Computed values

rVV10 predicts that TaNbZr2Se6Te2 (P3m1, No. 156) has a cell volume per atom of 25.6 Å³ per atom.